1. Sn2ZrF8 (space group C2/m), substitutional Au impurity at the Sn site (Au_Sn), site fraction 1/6: GGA-PBEsol computed largest energy gap near the Fermi level 2.941 eV, computed electronic gap between occupied and empty levels 0.000 eV
2. Zr6NbC7 (space group R-3m): HSE D(E) averaged from about 0.4 eV below to about 0.4 eV above EF 0.158 states/eV per atom
3. SrO3(1 0 0) surface (space group Aea2), film 11.7 angstroms in thickness: HSE computed lowest direct band-gap energy E_dir 4.459 eV
4. Sr2GeNAs(0 1 0) surface (space group P2_1/m), film 5.9 angstroms in thickness: mBEEF ionization energy 3.23 eV
5. Y2ScCu3(1 1 0) surface (space group P4/mmm), film 9.5 angstroms in thickness: HISS workfunction 3.34 eV
6. TiNbMnRu (space group P4mm): GGA-PBEsol formation energy per atom -0.41 eV per atom
7. SrPbSe2 (space group R-3m), neutral O interstitial, 28-atom cell: r²SCAN largest atomic shift in the host crystal 0.364 Å
8. Ga5AlSb6 (space group Pmm2), neutral vacant Sb site (Va_Sb) (site 1 of 4), supercell of 24 atoms: r²SCAN computed electronic gap between occupied and empty levels 0.000 eV
9. RbAlS2(1 1 0) surface (space group Ama2), film 7.8 angstroms in thickness: N12 (remark: doubtful: it includes the strain energy of another functional's geometry) surface formation energy 0.51 J/m^2
10. Ba3SrPt3(11-20) surface (space group R-3), film 9.3 angstroms in thickness: r²SCAN surface formation energy 0.58 J/m^2
11. CrRh2Ni5 (space group Pbam): vdW-DF-C09 D(E) averaged from about 0.4 eV below to about 0.4 eV above EF 1.504 states/eV per atom
12. SrFeN2(0 1 0) surface (space group P2_1/c), film 15.3 angstroms in thickness: GGA-PBEsol surface formation energy 1.08 J/m^2
13. Mg2CdSe3(0 1 0) surface (space group Cc), film 12.7 angstroms in thickness: TASK electron affinity χ 2.75 eV
14. NaInSi2O6 clinopyroxene(0 0 1) surface, film 10.3 angstroms in thickness: r²SCAN+D3(BJ)+SOC (remark: doubtful: it includes the strain energy of another functional's geometry) surface formation energy 1.57 J/m^2
15. Al3PAs2(1 0 0) surface (space group C2), film 11.9 angstroms in thickness: r²SCAN surface formation energy 0.94 J/m^2
16. monoclinic zinc tungsten oxide, substitutional Sc impurity at the Zn site (Sc_Zn), 25% Sc-doped: r²SCAN+D3(BJ)-ATM net spin magnetic moment per cell 1 μ_B, maximum site-projected spin moment 0.210 μ_B
17. Sc3Cu7Zn2 (space group R-3m): MACE-MPA-0 (machine-learned potential) Hill-averaged shear modulus GH 39.21 GPa, VRH-averaged elastic modulus E 104.4 GPa, C11 157.1 GPa, C12 76.64 GPa, C13 70.55 GPa, C33 178.2 GPa
18. Sc2FeC2(0 1 0) surface (space group C2/m), film 9.2 angstroms in thickness: r²SCAN+rVV10 workfunction 3.91 eV
19. Sr2Pt2In(1 0 0) surface (space group C2/c), film 19.9 angstroms in thickness: r²SCAN+D3(BJ)-ATM (remark: doubtful: it includes the strain energy of another functional's geometry) surface formation energy 1.01 J/m^2
20. Ti5Te(1 0 0) surface (space group Cmmm), film 4.0 angstroms in thickness: PBEsol+DMFT maximum dynamically screened moment of a d shell in the paramagnetic state 0.448 μ_B, maximum short-time (τ = 0) d-shell moment 1.768 μ_B, mass enhancement factor 1.316
21. La5Ga2 (space group C2/c): PET-OMAD-S (machine-learned potential) atomic volume 28.5 Å3/atom
22. CsRbK2Ca4Sb4 (space group I4mm): HSE atomic volume 41.1 Å3/atom
23. FePtNi2 (space group P4/mmm): PBEsol+DMFT maximum dynamically screened moment of a d shell in the paramagnetic state 2.701 μ_B, maximum short-time (τ = 0) d-shell moment 2.882 μ_B
24. YAl6 (space group P4/nbm): r²SCAN D(E) averaged from about 0.4 eV below to about 0.4 eV above EF 0.266 states/eV per atom